Computed values

When a substitutional arsenic impurity at the silicon site in gamma-Y2Si2O7 is calculated with r2SCAN with HSE06 band edges, the emission FWHM at room temperature for hole capture in charge state -1 is 0.80 eV.